{"compound": "Co(tmeda)Cl2 adsorbed on Si-terminated CoSi2(111)", "system": "tmeda: tetramethylethylenediamine", "method": "rev-vdW-DF2", "remark": "some starts fell apart, so it may be short-lived", "longest Co-Cl bond length within the adsorbate [Å]": 2.38}